First-principles data

Task: estimate the r²SCAN result for Be2ZnSe3 (space group P3m1) (temperature: 300, grain: 20).
Answer: lattice thermal conductivity along the c axis at 300 K (BTE, r2SCAN) 16.93 W/m·K

Task: estimate the HSE result for MoNbInTe4 (space group Pbcm).
Answer: volume per atom 29.2 A^3/atom

Q: What does r2SCAN+rVV10 give for Ba3LaZr2Ti2N8 (space group C2/m)?
A: The magnetization M is 0.00 μ_B/atom.

Q: What does r²SCAN give for ZnNi3N (space group P6_3/mmc)?
A: The density ρ is 8.14 g/cm3, the formation energy with respect to competing phases is 83 meV/atom, the cohesive energy (E_coh) is 4.13 eV per atom and the N(EF) is 0.61 per eV per atom.

Task: estimate the GGA-PBEsol result for LiGaTi2O6 (space group Cm).
Answer: volume per atom 10.7 A^3/atom

Task: estimate the HSE result for ZnAg2SiTe4 (space group I-42m).
Answer: calculated energy gap 0.93 eV

Task: estimate the r2SCAN+rVV10 result for the (102) face of Sn2KBr5 (space group I4/mcm).
Answer: ionization energy 6.29 eV

Q: What does r²SCAN give for chalcopyrite CdSiSb2?
A: The bulk modulus B is 51 GPa.

Q: What does the bands' velocities (r2SCAN, with PBEsol's spin-orbit correction) give for LaInBiSb (space group P21/m) (spin-orbit: if heavy)?
A: The plasma frequency (r2SCAN, with any SOC correction) is 3.34 eV.

Task: estimate the HSE result for Be9Sb2SiTe8 (space group P-4m2).
Answer: calculated minimum direct band gap 1.81 eV

Task: estimate the Boltzmann equation in PET-MAD, on a structure that the potential relaxed and DFT didn't result for LaAl4Ac3O12 (space group P4/mmm) (temperature: 300, grain: 20).
Answer: average lattice thermal conductivity at 300 K from the Boltzmann transport equation with a machine-learned potential 11.14 W/m·K, lattice contribution to the thermal conductivity at 300 K, maximum over all directions (Boltzmann transport, machine-learnt potential) 11.68 W/m·K, LTC in the most thermally resistive direction at 300 K from the phonon Boltzmann equation with MLIP force constants 10.05 W/m·K, anisotropy factor κ_lat(max)/κ_lat(min) at T = 300 K from the BTE with MLIP force constants 1.16, directionally averaged lattice thermal conductivity κL of the isotopically pure crystal at 300 K from the phonon BTE with an ML potential 11.15 W/m·K and mean relative phonon linewidth at 300 K (BTE, machine-learning potential) 1.70 %

Q: What does r²SCAN give for ZnCu2SiTe3S (space group Cm)?
A: The lattice contribution to the thermal conductivity along a at 300 K (Boltzmann transport, r2SCAN functional) is 6.06 W/m·K, the lattice thermal cond. κ_latt ∥ b (T = 300 K, r2SCAN, Boltzmann eq.) is 6.51 W/m·K, the lattice thermal conductivity along the c axis at 300 K (BTE, r2SCAN) is 5.89 W/m·K, the phonon mean-free-path at a normalised accumulated thermal conductivity of 0.5 at 300 K (Peierls–Boltzmann equation, r²SCAN) is 113.1 nm, the r2SCAN-BTE orientationally averaged lattice thermal conductivity at 300 K in the isotopically pure limit is 6.17 W/m·K and the four-phonon scattering rate of heat-carrying phonons normalized to their total rate at 300 K (Boltzmann equation, r2SCAN functional) is 11.7 %.

Q: What does r²SCAN give for MgNiGa2Al11 (space group I4mm)?
A: The ΔHf is -0.08 eV per atom.

Task: estimate the r2SCAN+rVV10 result for La8Mg2P3S6 (space group R-3m).
Answer: width of the transparency window above the lowest plasmon 0.00 eV, hyperbolic bandwidth 0.00 eV, chroma C* 16, L* value 43, CIELAB red–green component 7 and b* value -14

Q: What does r²SCAN give for In2SbN (space group Pna2_1)?
A: The density ρ is 6.48 g/cm3, the formation energy with respect to competing phases is 158 meV/atom and the cohesive energy (E_coh) is 3.05 eV per atom.

Q: What does phonons at Γ and the response to a field (r2SCAN+rVV10) give for ordered InSe0.75S0.25 (space group P6_3mc)?
A: The static dielectric constant εs (AMSET input) is 9.4 and the effective polar-optical-phonon (POP) energy is 29 meV.

Task: estimate the r2SCAN+rVV10 result for Sc2TeS2 (space group Immm).
Answer: volume per atom 24.8 A^3/atom

Q: What does r²SCAN give for PbTl2 (space group P-3m1)?
A: The magnetization M is 0.00 μ_B/atom.

Task: estimate the r²SCAN result for Cd3Ag6Sb4Se9S3 (space group R3).
Answer: volume per atom 27.8 A^3/atom

Task: estimate the r²SCAN result for SiB4O8 (space group Cc).
Answer: magnetization M 0.00 μ_B/atom

Task: estimate the r2SCAN, static, by perturbation theory result for PON (space group R32).
Answer: max. static d_eff (all polarizations parallel) 1.51 pm/V and static Kurtz–Perry effective NLO coefficient dKP 1.04 pm/V

Task: estimate the r²SCAN result for half-Heusler ScPtSb (space group F-43m).
Answer: ΔHf -1.31 eV per atom

Q: What does r2SCAN+rVV10 give for Pa2SrB2O8 (space group R-3m) (remark: the magnetic order is undecided)?
A: The largest atomic magnetic moment is 0.69 Bohr magnetons, the spontaneous magnetization is 0.17 T and the energy gain of the FM state over the most stable alternative spin configuration is 0.0 meV per magnetic atom.

Q: What does r²SCAN give for Na2B3C3 (space group P6_3/mcm)?
A: The ΔHf is -0.06 eV per atom.

Task: estimate the HSE06, on the structure from r2SCAN+U, of the electrons alone, at long wavelengths result for FeAsO4 (space group Cmmm).
Answer: birefringence 0.199 and refractive index n 2.197

Task: estimate the r2SCAN+D4 result for the (11-20) face of Ti3Se4 (space group P6_3/m).
Answer: surface energy γ 0.67 J/m²

Task: estimate the r²SCAN result for the (01-13) surface of Cs7Ag4 (space group P-3m1).
Answer: surface energy γ 0.12 J/m²

Task: estimate the r²SCAN result for BiSn3Li8Na4 (space group Pm-3m).
Answer: magnetization M 0.00 μ_B/atom

Task: estimate the DD-r2SCANH with spin-orbit coupling result for NaMoSbO4F2 (space group P-421m).
Answer: minimum direct energy gap less the fundamental gap with the dielectric-dependent hybrid DD-r²SCANH 0.30 eV

Q: What does r²SCAN give for WBaO4 (space group I4_1/amd)?
A: The volume per atom is 19.3 A^3/atom.

Task: estimate the MPB, on r2SCAN with the gap of HSE06 result for AuAgSb2Te4 (space group C2/c).
Answer: minimum pitch between two waveguides at 1550 nm 824 nm

Task: estimate the r2SCAN with the gap of HSE06, with independent particles result for ScYNa2S4 (space group R-3m).
Answer: film extinction coefficient at 193 nm 1.11 and n (film, λ = 193 nm) 2.24